Q: What does r2SCAN+rVV10 give for CaCo2GeO6 (R-3)?
A: The total magnetic moment per atom is 0.00 μB/atom.

Task: estimate the r²SCAN result for O19Ta7Y (P-6c2).
Answer: total magnetic moment per atom 0.00 μB/atom

Q: What does r²SCAN give for CaO2Zn (Cmc21)?
A: The total magnetic moment per atom is 0.00 μB/atom.

Q: What does r²SCAN give for defect chalcopyrite CoGa2S4?
A: The total magnetic moment per atom is 0.00 μB/atom.

Q: What does r2SCAN+D4 give for AuSb4Te7 (P-3m1)?
A: The total magnetic moment per atom is 0.00 μB/atom.

Task: estimate the r²SCAN result for GeIr2Tb2 (C2/c) (remark: 4f moments left out).
Answer: total magnetic moment per atom 0.00 μB/atom

Task: estimate the r²SCAN result for BiCaO6ScTi (R3).
Answer: total magnetic moment per atom 0.00 μB/atom

Task: estimate the r²SCAN result for AlPt2 (Fm-3m).
Answer: total magnetic moment per atom 0.00 μB/atom

Q: What does B3LYP give for LiAl(CN2)2 (I-42d)?
A: The total magnetic moment per atom is 0.00 μB/atom.

Q: What does r2SCAN+U give for Cu2GeNa4O8Ti (P-1) (remark: the magnetic order is undecided)?
A: The total magnetic moment per atom is 0.12 μB/atom.

Q: What does r2SCAN+U give for NiO4Se (Cmcm)?
A: The total magnetic moment per atom is 0.00 μB/atom.

Q: What does r²SCAN give for La2NiP4Zn (I-42d)?
A: The total magnetic moment per atom is 0.00 μB/atom.